{"compound": "CsK2At3", "space_group": "No. 164", "method": "PBEsol", "hole mass (harmonic mean over directions) [m_e]": 0.958, "shear modulus (Hill average) [GPa]": 4.75, "Young's modulus (Hill average) [GPa]": 12.36, "elastic constant C11 [GPa]": 16.17, "elastic constant C12 [GPa]": 5.71}
{"compound": "2H-MoSSe", "system": "2D form, layer count 1", "method": "rev-vdW-DF2", "hole mass (harmonic mean over directions) [m_e]": 0.677}
{"compound": "HfPt2S6", "space_group": "No. 148", "method": "r2SCAN+D3(BJ)", "hole mass (harmonic mean over directions) [m_e]": 1.138}
{"compound": "CaMg2V2O8", "space_group": "No. 160", "method": "PBEsol", "remark": "doubtful", "hole mass (harmonic mean over directions) [m_e]": 1.800}
{"compound": "AgAl5Se8", "space_group": "No. 111", "method": "AK13", "hole mass (harmonic mean over directions) [m_e]": 1.180}
{"compound": "ordered In0.375Ga0.625Se0.5S0.5", "space_group": "No. 6", "method": "r2SCAN", "hole mass (harmonic mean over directions) [m_e]": 0.372}
{"compound": "Sn2GeN4", "space_group": "No. 74", "method": "v2-sregTM", "hole mass (harmonic mean over directions) [m_e]": 0.856}
{"compound": "SrPbSe2", "space_group": "No. 166", "method": "PBEsol", "hole mass (harmonic mean over directions) [m_e]": 0.320, "shear modulus (Hill average) [GPa]": 27.68, "Young's modulus (Hill average) [GPa]": 69.95, "elastic constant C11 [GPa]": 82.89, "elastic constant C12 [GPa]": 25.13}
{"compound": "Cd2SePo", "space_group": "No. 122", "method": "r2SCAN", "hole mass (harmonic mean over directions) [m_e]": 0.084, "shear modulus (Hill average) [GPa]": 13.20, "Young's modulus (Hill average) [GPa]": 35.88, "elastic constant C11 [GPa]": 52.88, "elastic constant C12 [GPa]": 37.10, "elastic constant C13 [GPa]": 37.47}
{"compound": "ordered LiNbSe1.5S0.5", "space_group": "No. 156", "method": "r2SCAN", "hole mass (harmonic mean over directions) [m_e]": 0.622}
{"compound": "BaAs", "space_group": "No. 189", "method": "r2SCAN", "hole mass (harmonic mean over directions) [m_e]": 0.758}
{"compound": "tetragonal calcium titanium oxide", "space_group": "No. 140", "method": "r2SCAN", "remark": "doubtful", "hole mass (harmonic mean over directions) [m_e]": 1.899}
{"compound": "Fr8Hg2As3P", "space_group": "Pm", "method": "r2SCAN", "remark": "doubtful", "hole mass (harmonic mean over directions) [m_e]": 0.997}
{"compound": "ordered In0.5Ga0.5Se0.5Te0.5", "space_group": "No. 156", "method": "LDA", "remark": "doubtful: the gap is so narrow that the bands may be inverted", "hole mass (harmonic mean over directions) [m_e]": 0.271}
{"compound": "BaAgBiSe3", "space_group": "No. 11", "method": "WC", "remark": "doubtful", "hole mass (harmonic mean over directions) [m_e]": 1.234}
{"compound": "Ba2HfSe4", "space_group": "No. 139", "method": "LDA", "hole mass (harmonic mean over directions) [m_e]": 0.693}